r²SCAN+D3(BJ) run on Au3AlGa2S3Se3 (space group Cm) finished: mean bond length between the Au site and its 4 nearest neighbours = 2.657 Å